Computed values

the aqueous oxidation of the Si-Si bond of Si(OH)2-Si on an edge of a ten-atom cage cut from silicon and capped with H, as on a (100) face (a cluster model of silicon) by H2O2 with HF (3 further explicit waters, etchant at 1 mol/L, its parts already together, multistep oxidation) was studied in ωB97M-V/C-PCM//B3LYP-D4 (remark: this method missed its lab check; the change with temperature is unreliable), where its per-bond log10 TST rate (rate in s⁻¹) for 1 M preassociated etchant at T = 80 °C equals -2.2.
Within ωB97M-V/C-PCM//B3LYP-D4, the aqueous cleavage of the Si-O bond of Si(CH2Cl)(CH3)2-OSiH3 (a cluster model of a silylated oxide or low-k film) by HF with H3O⁺ (3 further explicit waters, etchant at 1 mol/L, its parts already together, direct path with no adduct) (remark: this method missed its lab check; the change with temperature is unreliable) is found to have a per-bond log10 TST rate (rate in s⁻¹) for 1 M preassociated etchant at T = 80 °C of -2.1.
Within r2SCAN-D4/SMD//B3LYP-D4, the reaction of H3O⁺(aq) with the SiGe model cluster Ge(SiH3)3-OH that hydrolyzes the Ge–O bond (3 further explicit waters, etchant at 1 mol/L, associative path) (remark: this method missed its lab check; the change with temperature is unreliable) is found to have a log10 of the pseudo-first-order Eyring rate constant per bond in s⁻¹ at 80 °C and 1 mol/L etchant of 6.2 and a log10 of the pseudo-first-order Eyring rate constant per bond in s⁻¹ at 160 °C and 1 mol/L etchant of 5.7.
Within r2SCAN-D4/SMD//B3LYP-D4, the aqueous cleavage of the Ge-N bond of GeF3-NHGe(OH)3 (a cluster model of the oxidised surface of a nitride of Ge) by H2O2 (keeping its O-O bond) (3 further explicit waters, etchant at 1 mol/L, associative path) (remark: this method missed its lab check; the change with temperature is unreliable; rough, as its top isn't a saddle) is found to have a log10 of the pseudo-first-order Eyring rate constant per bond in s⁻¹ at 80 °C and 1 mol/L etchant of 5.6.
Within r2SCAN-D4/SMD//B3LYP-D4, aqueous-phase Si–N bond cleavage by H2O in the silicon nitride model cluster Si(OH)3-NHSiH3 (1 further explicit water, in pure water, associative path) (remark: this method missed its lab check; the change with temperature is unreliable; ωB97M-V's Si-N barriers are far below those from measured etch rates) is found to have a base-10 logarithm of the per-bond Eyring rate (s⁻¹) in neat water at 80 °C of -0.5 and a base-10 logarithm of the per-bond Eyring rate (s⁻¹) in neat water at 160 °C of 0.4.
Within PBE0-D3(BJ)/SMD//B3LYP-D4, Si–Si acid hydrolysis of SiHF2-SiH3 (silicon cluster model, aqueous, with H3O⁺) (3 further explicit waters, etchant at 1 mol/L, associative path) (remark: this method missed its lab check; the change with temperature is unreliable; probably too high, as the hydronium must stay beside the bond) is found to have a log10 of the pseudo-first-order Eyring rate constant per bond in s⁻¹ at 80 °C and 1 mol/L etchant of -10.6 and a log10 of the pseudo-first-order Eyring rate constant per bond in s⁻¹ at 160 °C and 1 mol/L etchant of -8.2.
Within LC-ωPBE-D3(BJ)/SMD//B3LYP-D4, the acid hydrolysis of the Si–Cl bond in Si(SiH3)3–Cl (a cluster model of halogen-etched silicon) by H3O⁺ in aqueous solution (6 further explicit waters, etchant at 1 mol/L, direct path with no adduct) (remark: this method missed its lab check; the change with temperature is unreliable; probably too high, as the hydronium must stay beside the bond) is found to have a log10 of the pseudo-first-order Eyring rate constant per bond in s⁻¹ at 80 °C and 1 mol/L etchant of 4.1 and a log10 of the pseudo-first-order Eyring rate constant per bond in s⁻¹ at 160 °C and 1 mol/L etchant of 4.0.
the aqueous cleavage of the Si-N bond of SiCl(OH)2-NHSiH3 (a cluster model of nitride with leftover Cl) by H2PO4⁻ (3 further explicit waters, etchant at 1 mol/L, associative path) was studied in ωB97M-V/C-PCM//B3LYP-D4 (remark: this method missed its lab check; the change with temperature is unreliable; ωB97M-V's Si-N barriers are far below those from measured etch rates), where its log10 of the pseudo-first-order Eyring rate constant per bond in s⁻¹ at 80 °C and 1 mol/L etchant equals 7.5 and its log10 of the pseudo-first-order Eyring rate constant per bond in s⁻¹ at 160 °C and 1 mol/L etchant equals 6.5.